Computed values

Calculations on a Pt_{Au} center in hexagonal UAu2 intermetallic [P6/mmm, No. 191] (1 out of 24) with PBEsol (remark: not the ground state) yield an a of 4.774 Å, a unit-cell parameter c of 2.928 Å, a ⟨d_NN⟩ (dopant site, 11-fold coordination) of 2.957 Å and a relative change in volume per atom of -0.380 %.
With WC, we obtain for S substituting for Te (site 2 of 3) in Cd3SeTe2 [P-4m2] (1 in 8) (remark: doubtful: it includes the strain energy of another functional's geometry) an energy of substitution of -0.62 eV.
With LDA, we obtain for the (110) facet of tetragonal Sr4ZnIn3 intermetallic [P4/mmm, No. 123] (11.1 Å thick layer) (remark: doubtful) a density of states within about 0.2 eV of the Fermi energy of 0.556 states/eV per atom.
Calculations on monoclinic Ti6P2O [C2/m, No. 12] with PBEsol yield a density of states within about 0.4 eV of the Fermi energy of 0.660 states/eV per atom.